{"formula": "a stack of monoclinic HfO2(001) between Ti3AlC(001) electrodes", "case": "interface 2", "xc": "DFT (r2SCAN)", "remark": "one small model of the interface; the same calculation in HSE06 failed its lab check", "oxide conduction band minimum relative to the Fermi level [eV]": 0.58}
{"formula": "amorphous Al2O3 film with Mo(110) top and bottom electrodes", "case": "interface ID: 1", "xc": "DFT (PBEsol)", "remark": "one small model of the interface; the same calculation in HSE06 failed its lab check", "oxide conduction band minimum relative to the Fermi level [eV]": 1.10}
{"formula": "stack of monoclinic HfO2(001) between TaN(001) electrodes", "case": "interface ID: 2", "xc": "LAK", "remark": "one small model of the interface; the same calculation in HSE06 failed its lab check", "oxide conduction band minimum relative to the Fermi level [eV]": 0.48}
{"formula": "a stack of monoclinic HfO2(010) between TiN(001) electrodes with 3.7 more O per nm²", "case": "interface 1", "xc": "DFT (PBEsol)", "remark": "one small model of the interface; the same calculation in HSE06 failed its lab check", "oxide conduction band minimum relative to the Fermi level [eV]": 1.47}
{"formula": "a-Ta2O5 dielectric layer contacted on both sides by TiN(001)", "case": "interface ID: 1", "xc": "LAK", "remark": "one small model of the interface; the same calculation in HSE06 failed its lab check", "oxide conduction band minimum relative to the Fermi level [eV]": 0.40}
{"formula": "amorphous ZrO2 film with Pt(111) top and bottom electrodes", "case": "interface ID: 1", "xc": "LAK", "remark": "one small model of the interface; run without spin; the same calculation in HSE06 failed its lab check", "oxide conduction band minimum relative to the Fermi level [eV]": 2.40}
{"formula": "amorphous HfO2 film with W(110) top and bottom electrodes", "case": "interface ID: 1", "xc": "hybrid DFT (HSE06)", "remark": "one small model of the interface; this method failed its lab check", "oxide conduction band minimum relative to the Fermi level [eV]": 1.60}
{"formula": "stack of monoclinic ZrO2(010) between TiN(001) electrodes with 5.5 more O per nm²", "case": "interface ID: 2", "xc": "DFT (r2SCAN)", "remark": "one small model of the interface; the same calculation in HSE06 failed its lab check", "oxide conduction band minimum relative to the Fermi level [eV]": 1.52}